When an O atom (bonded to 3 Ga; 3.48 Å from the defect) at an O vacancy holding one H (charge +1; as H on metal; the missing O was bonded to 2 Ga and 1 Zn; nearest metals Ga at 1.8 Å, Zn at 2.2 Å, Ga at 2.8 Å, Ga at 3.1 Å and Ga at 3.3 Å) in amorphous gallium zinc oxide with an atomic Ga:Zn ratio of 2:1 is calculated with LAK on r2SCAN geometries (remark: such values missed their lab check; a learned potential made the glass), the quadrupole coupling C_Q of ¹⁷O is 4.86 MHz.
When the reaction Ru(EtCp)2 → Ru(EtCp)* + EtCp* (Ru(EtCp)2 = bis(ethylcyclopentadienyl)ruthenium) at a full inhibitor layer of butanal (bound by butanal → C4H7O* + ½ H2; 5.9 per nm²) on bare Mo(110) slab (1.54 nm² slab cell, gas phase at 10 Pa) is calculated with transition-state theory on r2SCAN+rVV10 (remark: not checked against measurements; a structure isn't fully relaxed; from a constrained structure, not a true saddle; with estimated vibrations), the log10 of the prefactor of the reaction from the adsorbed state in s⁻¹ (250 °C) is 12.9 and the log10 of the rate constant of the reaction from the adsorbed state in s⁻¹ (250 °C) is -68.8.
When gaseous SnCl2(AsH3) (name: (arsine)dichlorotin) is calculated with ωB97M-V//ωB97X-D3(BJ), the change in the cation's energy on relaxing from the neutral's geometry is -0.49 eV and the change in the anion's energy on relaxing from the neutral's geometry (the anion is in loosely held pieces) is -1.00 eV.
We ran PBEsol on germanium-doped ZrO<sub>2</sub> in the polar Pca2_1 phase, Ge on 6.25% of cation sites (0 GPa, Zr<sub>30</sub>Ge<sub>2</sub>O<sub>64</sub> quasirandom supercell, single configuration, single domain, 1-axis on the long axis, 3-axis on the polarization vector as defined from cubic fluorite) (remark: not checked against measurements) and found that its elastic constant C44 is 74 GPa, its elastic constant C55 is 62 GPa and its elastic constant C66 is 99 GPa.
When a free-standing (101) film of 8 cation layers cut from polar orthorhombic (Pca21) HfO2 (polar axis c, with 5 H2O taken up on each face per 36 Å² cell) is calculated with r2SCAN+rVV10 (remark: not checked against measurements; it may have no barrier to the lower form; only metastable), the mean cation Bader charge in cation layer 7 (counted from the polarization's positive face) is 2.67 e and the mean cation Bader charge in cation layer 8 (counted from the polarization's positive face) is 2.69 e.
We ran LAK on r2SCAN geometries on an O atom (bonded to 3 In and 1 Zn at 2.05 to 2.21 Å) in amorphous In-Ga-Zn oxide (In:Ga:Zn = 4:2:3) (defect-free, quenched sample 1) (remark: such values missed their lab check; a learned potential made the glass) and found that its quadrupole coupling C_Q of ¹⁷O is 1.87 MHz.
We ran scalar-relativistic r2SCAN on the B + F system (two neutral atoms in free space) (lowest-energy state found, separate α and β spatial orbitals) and found that its expectation value of S² (0.25 Å apart) is 2.00, its expectation value of S² (0.3 Å apart) is 2.00, its expectation value of S² (0.35 Å apart) is 2.00, its expectation value of S² (0.4 Å apart) is 0.76, its expectation value of S² (0.45 Å apart) is 0.00 and its expectation value of S² (0.5 Å apart) is 0.00.
When gaseous Co(SiH3)(CO) (name: carbonyl(silyl)cobalt) is calculated with r2SCAN-D4//ωB97X-D3(BJ) (remark: not checked against measurements), the vertical ionization energy is 8.77 eV, the adiabatic ionization energy is 7.48 eV, the vertical electron affinity is 1.38 eV and the adiabatic electron affinity is 1.79 eV.
When an In atom (bonded to 5 O; to 6 O without the defect; 2.35 Å from the defect) at an O vacancy holding two H (charge +2; as one H on metal and a hydroxyl; the missing O was bonded to 3 In and 1 Ga; nearest metals Ga at 1.8 Å, In at 2.3 Å, In at 2.3 Å, In at 2.3 Å and In at 3.5 Å) in amorphous In-Ga-Zn oxide (In:Ga:Zn = 5:1:3) is calculated with HSE06 on r2SCAN geometries (remark: such values missed their lab check, which had only other elements; a learned potential made the glass), the quadrupole coupling C_Q of ¹¹⁵In is 159 MHz.
We ran r2SCAN+rVV10 on the reaction MoCl5 → MoCl4* + Cl* at a full inhibitor layer of aniline (bound by aniline → C6H6N* + ½ H2; 1.9 per nm²), less one molecule per cell, on bare Ru(0001) slab (1.57 nm² supercell) (remark: not checked against measurements; other bonds change too) and found that its reaction energy (from the separated reactants to the adsorbed products) is -6.64 eV.
We ran r2SCAN+rVV10 on the reaction B-C + HF → B-F + H-C of one molecule with one B-C bond in a-SiBCN (8 at.% H, Si<sub>28</sub>B<sub>24</sub>N<sub>54</sub>C<sub>8</sub>H<sub>10</sub> supercell) (at one 1.55 Å bond picked for a low transition state, with the attacked B bonded to 2 N and 1 C, and the leaving C to 3 B and 1 Si at angles of 93°, 99° and 105° to the bond, before the molecule comes) (remark: the glass is a bond-switching model) and found that its Bader charge of the attacked B is 2.17 e and its Bader charge of the leaving C is -2.58 e.
When a polar Pca2_1 Hf<sub>0.5</sub>Zr<sub>0.5</sub>O<sub>2</sub>(001) slab between the Hf faces of two HfN(111) electrodes shorted together (single-domain ordered-alloy slab with 8 cation planes, rock-salt-structured HfN strained to match it, abrupt contacts, P = 0 for cubic fluorite) is calculated with HSE06 band edges on the r2SCAN+rVV10 line-up (remark: this method missed its lab check; the electrode is strained by up to 5.3%; the film became distorted at an interface), the electron barrier (interface that the polarization points away from) is 1.29 eV, the electron barrier (interface that the polarization points toward) is 0.95 eV, the hole barrier (interface that the polarization points away from) is 4.45 eV and the hole barrier (interface that the polarization points toward) is 4.79 eV.
We ran DD-PBE0 on HSE06 geometries on a Cu-on-Ti substitution in anatase (TiO<sub>2</sub>) (charge -1, spin 1, about D2d symmetry, nucleus: O with 2 Ti at 1.88 to 1.94 Å and 1 Cu at 1.96 Å, 1.96 Å from the atom with the most spin, mean of 4 alike) and found that its isotropic ¹⁷O hyperfine coupling a is -33.4 MHz, its axial ¹⁷O hyperfine coupling b (A∥ = a + 2b) is -10.3 MHz, its quadrupole coupling eQVzz/h of ¹⁷O is -3.52 MHz and its net spin on the atom (in its Voronoi cell) is 0.121 electrons.
When the reaction Al(acac)(CH3)* → Al(acac)* + CH3* on Ni(111) (acac: acetylacetonate) is calculated with rev-vdW-DF2 (remark: the barrier may be too low, as DFT didn't follow the whole path), the Al-C distance in the transition state (breaking bond) is 2.69 Å, the magnitude of the transition state's imaginary frequency (rigid slab) is 139 cm-1, the net Bader charge on the adsorbate in the transition state is 0.37 e and the zero-point correction to the forward barrier is -0.03 eV.
When interstitial Mn in diamond cubic Si (space group Fd-3m) (charge 0, spin 3/2, about C3v symmetry, nucleus: Si with 4 Si at 2.34 to 2.42 Å and 1 Mn at 2.43 Å, 2.43 Å from the atom with the most spin, mean of 3 alike) is calculated with r2SCAN on HSE06 geometries, the net spin on the atom (in its Voronoi cell) is 0.050 electrons.
We ran PW6B95-D3(BJ)//ωB97X-D3(BJ) on the gas-phase abstraction TaF5 + SiH3 → TaF4 + SiH3F (remark: the same calculation in ωB97M-V missed its lab check on transition metals' reaction enthalpies; strong spin-orbit coupling is left out) and found that its reaction enthalpy at 298 K is -50.1 kJ/mol.
We ran LC-ωPBE-D3(BJ)/SMD//B3LYP-D4 on the aqueous cleavage of the Si-O bond of Si(OH)2F-OH by HF with H3O⁺ (3 further explicit waters, etchant at 1 mol/L, its parts already together, associative path) (remark: this method missed its lab check) and found that its Gibbs energy barrier at 25 °C (largest rise from the reactants or any minimum reached first) is 51.4 kJ/mol and its log10 of the Eyring rate per bond in s⁻¹ (25 °C, 1 mol/L of preassociated etchant) is 3.8.
We ran ωB97M-V without VV10//ωB97X-D3(BJ) on gaseous [TaCl5]2 (name: tantalum pentachloride dimer) and found that its dipole moment is 0.01 D.
When a Zn atom (bonded to 5 O; to 4 O without the defect; 2.70 Å from the defect) at interstitial H (charge -1; as a hydroxyl; nearest metals Ga at 2.3 Å, In at 2.4 Å, In at 2.6 Å, Zn at 2.7 Å and In at 2.9 Å) in amorphous mixed oxide of indium, gallium and zinc in the atomic proportions 2:1:2 is calculated with HSE06 on r2SCAN geometries (remark: such values missed their lab check; a learned potential made the glass; metals trap two of the electrons, and in HSE06 such forms are almost never as stable as charge +1; the sign means little, as η is near 1), the quadrupole coupling C_Q of ⁶⁷Zn is 16.8 MHz.
When oxygen vacancy in amorphous In–Ga–Zn–O (In:Ga:Zn = 1:3:6) (E<sub>F</sub> at CBM, ½O<sub>2</sub> as reference state, 154-atom structure no. 5) is calculated with HSE06 (remark: a learned potential made the glass; not checked against measurements), the formation energy at the most stable site (charge +2) is 2.56 eV and the formation energy at the most stable site (charge 0) is 2.50 eV.
When the N + Zr system (two neutral atoms in free space) (zero of energy at infinitely separated atoms, lowest electronic state obtained) is calculated with scalar-relativistic Hartree-Fock (remark: not checked against measurements), the interaction energy (0.45 Å apart) is 808.4 eV, the interaction energy (0.5 Å apart) is 602.0 eV, the interaction energy (0.6 Å apart) is 349.9 eV, the interaction energy (0.7 Å apart) is 205.2 eV, the interaction energy (0.8 Å apart) is 119.1 eV and the interaction energy (0.9 Å apart) is 68.14 eV.
We ran rev-vdW-DF2 on Sc(CH3)Cp2 adsorbed on Al/Sc-terminated Al3Sc(111) (remark: some starts fell apart, so it may be short-lived) and found that its longest Sc-H bond length within the adsorbate is 2.26 Å and its longest C-C bond length within the adsorbate is 1.43 Å.
When atomic B on the Ru/Si-terminated CsCl-type RuSi(110) surface (lowest-energy site at a coverage of 1.4 B/nm²) is calculated with r2SCAN+rVV10 on rescaled rev-vdW-DF2 geometries (remark: the same calculation in rev-vdW-DF2 missed its lab check on pure metals), the adsorption energy (B taken from gaseous BH3 minus 3/2 H2, negative if exothermic) is 0.06 eV.
When interstitial C near the interface of SiO<sub>2</sub> on the polar faces of 4H-SiC (2.4 Å into the 4H-SiC from interface 2, the C face, (000-1), of 4H-SiC against SiO2, bonded to 2 C at charge +2, bonded to 2 C + 2 Si at charge -2) is calculated with TASK (remark: one site in one model; the same calculation in HSE06 missed its lab check), the transition level above valence band of 4H-SiC (+2/+1) is 0.95 eV, the transition level above valence band of 4H-SiC (+1/0) is 1.17 eV and the transition level above valence band of 4H-SiC (0/-1) is 2.49 eV.
We ran PBEsol on rescaled r2SCAN geometries on a freestanding (112) thin film (t = 0.65 nm) of P1 Ta1 (space group I4<sub>1</sub>md, tetragonal) (thickness: 6 atomic layers, surfaces: nonequivalent, top termination: Ta) (remark: this method missed its lab check on elements' work functions) and found that its work function (mean of the top and bottom faces) is 4.33 eV.
When the gas-phase reaction Si3H8 → SiH3SiHSiH3 + H is calculated with a collision-limit estimate on ωB97M(2)//PBE0-D3(BJ) with Lindemann falloff (remark: not checked against measurements), the log10 of an upper bound on the rate constant in s⁻¹ (300 °C, in 100 Pa of N2) is -16.1.
When an O atom (bonded to 1 In and 2 Ga; 2.37 Å from the defect) at an O vacancy holding one H (charge -1; as H on metal; the missing O was bonded to 2 In, 1 Ga and 1 Zn; nearest metals Zn at 1.7 Å, Ga at 1.7 Å, In at 2.0 Å, In at 2.3 Å and Zn at 3.2 Å) in InGaZnO<sub>4</sub> quenched into the amorphous state at 3 K ps⁻¹ is calculated with r2SCAN (remark: not checked against measurements; a learned potential made the glass; it may ionize in a larger cell; metals trap two of the electrons, and in HSE06 such forms are almost never as stable as charge +1; without the cell's charged background, about 0.2 eV higher per unit of positive charge; with the core hole its sign may differ), the initial-state O 1s binding-energy shift (relative to its element's mean in the defect-free film) is -0.27 eV and the initial-state O 1s binding-energy shift (relative to the same atom without the defect) is -0.10 eV.
When a pair of substitutional titanium (replacing aluminum) and interstitial boron atoms in Al (space group Fm-3m, cubic) (supercell, N<sub>sites</sub> = 108) is calculated with PBEsol on rescaled r2SCAN geometries (remark: not checked against measurements; takes r2SCAN's k-mesh correction, which is too large for this functional; the interaction reaches far, so further shells and periodic images may matter; only an order of magnitude, with no vibrational entropy), the log10 of the equilibrium pairing constant (the pairs' concentration over the product of the lone atoms', all per host atom, in dilute solution at 100 °C) is 4.2 and the log10 of the equilibrium pairing constant (the pairs' concentration over the product of the lone atoms', all per host atom, in dilute solution at 400 °C) is 2.7.
We ran r2SCAN+rVV10 on pseudomorphic Re on Au(110) (remark: this method missed its lab check on wetting) and found that its energy per atom to add monolayer 3 from the unstrained bulk metal is -0.17 eV.
We ran DD-r2SCAN on a native Ge interstitial in zinc-blende SiGe (chemically ordered alloy, total spin moment of 0 μ_B in the +2 charge state and 1 μ_B in the +1 charge state) (remark: one charge is never the lowest (negative U); such values missed their lab check) and found that its relaxation energy (charge +2, from the geometry of charge +1) is 0.10 eV, its Huang Rhys factor (charge +2, from the geometry of charge +1) is 6.3, its effective phonon energy (charge +2, along the +2/+1 configuration coordinate) is 16 meV, its relaxation energy (charge +1, from the geometry of charge +2) is 0.08 eV, its Huang Rhys factor (charge +1, from the geometry of charge +2) is 5.5 and its effective phonon energy (charge +1, along the +2/+1 configuration coordinate) is 15 meV.
We ran PBEsol + a wind-force scattering model on the jump of one matrix silicon atom into an adjacent vacant silicon site in Hf1 Si1 (space group Pnma, orthorhombic) (2.45 Å hop along (-0.09, 0.5, 0.28) in fractional coordinates) (remark: the same calculation in r2SCAN missed its lab check; its sign is often wrong in transition metals) and found that its electron-wind coefficient K, the wind's effective charge times the resistivity (negative if pushed along the electron flow) (current along the jump) is -88 μΩ cm.
We ran DLPNO-CCSD(T)/CBS//B3LYP-D4 plus ωB97M-V/SMD solvation on H<sub>3</sub>O⁺-assisted HF attack on SiH(OH)<sub>2</sub>–OSiH<sub>3</sub> (molecular model of hydrogen silsesquioxane) in water with cleavage of the Si–O bond (associative route in 1 M pre-associated etchant with 3 extra explicit solvent waters) (remark: this method missed its lab check; in ωB97M-V/SMD it lies below a neighboring minimum, so is no barrier from that side) and found that its Gibbs energy of the third transition state relative to the separated reactants (Si-O breaks, 25 °C) is 33.0 kJ/mol.